First-principles data

With r2SCAN+rVV10, we obtain for Y6CuAg2 (P-62m) a calculated electronic band gap of 0.00 eV. With r2SCAN+U, we obtain for Zn3Mo2O9 (P21/m, no. 11) a calculated electronic band gap of 3.31 eV. With HSE06, we obtain for MnGa7Si8O28 (P1, no. 1) a calculated electronic band gap of 3.50 eV. With HSE06, we obtain for PdSO3 (P21/m) a calculated electronic band gap of 2.37 eV. With HSE06, we obtain for MoCd7Sn8Sb8As8 (P1, no. 1) a calculated electronic band gap of 0.24 eV. Calculations on In5P3S3 (Pmm2, no. 25) with DD-r2SCANH with spin-orbit coupling yield a calculated electronic band gap of 1.97 eV. With r²SCAN, we obtain for LuFe4Ge2 (Pnnm, no. 58) (spin polarisation off) a calculated electronic band gap of 0.00 eV. Calculations on Rb3Br2Cl (P-3m1, no. 164) with HSE06 yield a calculated electronic band gap of 5.72 eV.